{"compound": "WCu5", "space_group": "Amm2", "system": "-1.5% biaxial strain in the (100) plane", "method": "r²SCAN", "largest W–ligand distance in the first coordination shell [Å]": 2.654, "lattice strain Δd/d0 of the (100) planes [%]": 1.222}
{"compound": "Cl2OW", "space_group": "C2/m", "system": "at 6 GPa", "method": "r²SCAN+rVV10", "largest W–ligand distance in the first coordination shell [Å]": 1.884, "volumetric strain [%]": -10.74}
{"compound": "Br4InOW", "space_group": "C2/m", "system": "-1.5% biaxial strain in the (100) plane", "method": "rev-vdW-DF2", "largest W–ligand distance in the first coordination shell [Å]": 1.876, "lattice strain Δd/d0 of the (100) planes [%]": 1.068}
{"compound": "Cu3Mo2Pt6W", "space_group": "Cmmm", "method": "r²SCAN", "largest W–ligand distance in the first coordination shell [Å]": 2.774}
{"compound": "MoO12W3", "space_group": "Pmm2", "system": "at 4 GPa", "method": "r²SCAN", "largest W–ligand distance in the first coordination shell [Å]": 1.891, "volumetric strain [%]": -2.390}
{"compound": "CrWN2", "space_group": "Pmm2", "system": "-0.8% biaxial strain in the (001) plane", "method": "r²SCAN", "largest W–ligand distance in the first coordination shell [Å]": 2.129, "lattice strain Δd/d0 of the (001) planes [%]": 0.492}
{"compound": "As3WY", "space_group": "P2_1/m", "system": "-0.5% biaxial strain in the (001) plane", "method": "r²SCAN", "largest W–ligand distance in the first coordination shell [Å]": 2.619, "lattice strain Δd/d0 of the (001) planes [%]": 0.383}
{"compound": "Ta6W", "space_group": "C2/m", "system": "+3% biaxial strain in the (010) plane", "method": "r²SCAN", "largest W–ligand distance in the first coordination shell [Å]": 2.814, "lattice strain Δd/d0 of the (010) planes [%]": -3.333}
{"compound": "W3Mo2", "space_group": "Fmmm", "system": "-0.75% uniaxial strain along [001]", "method": "r²SCAN", "largest W–ligand distance in the first coordination shell [Å]": 2.753, "average transverse strain [%]": 0.229}
{"compound": "CoPt2W", "space_group": "Cmcm", "system": "at 2 GPa", "method": "PBEsol", "largest W–ligand distance in the first coordination shell [Å]": 2.797, "volumetric strain [%]": -0.646}
{"compound": "Nb11W", "space_group": "Immm", "system": "at 20 GPa", "method": "r²SCAN", "largest W–ligand distance in the first coordination shell [Å]": 2.751, "volumetric strain [%]": -8.838}
{"compound": "STe7W4", "space_group": "Pm", "system": "+1.5% biaxial strain in the (001) plane", "method": "r²SCAN+D3(BJ)", "largest W–ligand distance in the first coordination shell [Å]": 2.955, "lattice strain Δd/d0 of the (001) planes [%]": -1.549}
{"compound": "MoTa3W2", "space_group": "Cmmm", "system": "-0.5% biaxial strain in the (100) plane", "method": "r²SCAN", "largest W–ligand distance in the first coordination shell [Å]": 2.809, "lattice strain Δd/d0 of the (100) planes [%]": 0.630}
{"compound": "Ni2Si3W", "space_group": "Pmc2_1", "system": "+1.5% biaxial strain in the (100) plane", "method": "r²SCAN", "largest W–ligand distance in the first coordination shell [Å]": 2.903, "lattice strain Δd/d0 of the (100) planes [%]": -1.343}
{"compound": "S6Sn2W", "space_group": "C2/m", "system": "-2% uniaxial strain along [010]", "method": "r²SCAN+rVV10", "largest W–ligand distance in the first coordination shell [Å]": 2.448, "average transverse strain [%]": 0.331}
{"compound": "NbS5TeW2", "space_group": "Cm", "system": "-0.5% biaxial strain in the (010) plane", "method": "r²SCAN+D3(BJ)", "largest W–ligand distance in the first coordination shell [Å]": 2.714, "lattice strain Δd/d0 of the (010) planes [%]": 0.143}